Computed values

Within DFT-r2SCAN, Ca₃MgCu (P2₁/m) is found to have an elastic constant (C11) of 32.6 GPa, an elastic constant (C12) of 26.2 GPa, an elastic constant (C13) of 16.6 GPa, an elastic constant (C22) of 30.6 GPa, an elastic constant (C23) of 23.1 GPa and an elastic constant (C33) of 36.0 GPa. Within DFT-r2SCAN, La₂Ir₅AlB₂ (P4/mbm) is found to have a mean Bader basin volume (La) of 16.6 Å³, a mean Bader basin volume (Ir) of 19.7 Å³, a mean Bader basin volume (Al) of 7.5 Å³ and a mean Bader basin volume (B) of 7.2 Å³. CoV4S8 (P63/mmc) was studied in DFT-r2SCAN, where its magnetic moment equals 0.00 μB per atom. Within DFT-r2SCAN, LaSc₂NiRh₂Sn₃ (Amm2) is found to have a volume of 19.8 Å³ per atom. Within DFT-r2SCAN, Y₄Cu₆MnS₁₀ (P1̄) is found to have a mean Bader charge (Y) of 2.02 e, a mean Bader charge (Cu) of 0.46 e, a mean Bader charge (Mn) of 1.27 e and a mean Bader charge (S) of -1.21 e. Within DFT-r2SCAN, Ca5Al2Sb (I4/mcm) is found to have a shear modulus of 20.1 GPa, a Young's modulus of 50.0 GPa, a Poisson ratio of 0.25, a density of 2.55 g/cm³, a hydrostatic bulk modulus of 32.1 GPa and a universal anisotropy index of 1.1. Y₅AgGa₄ (P4/mmm) was studied in DFT-r2SCAN, where its field gradient Vzz (Ag) equals 0.53 ×10²¹ V/m² and its field gradient's asymmetry (Ag) equals 0.00. NaGe (C2/c) was studied in DFT-HSE06, where its computed least direct gap equals 1.26 eV and its computed band gap with spin-orbit coupling equals 1.14 eV.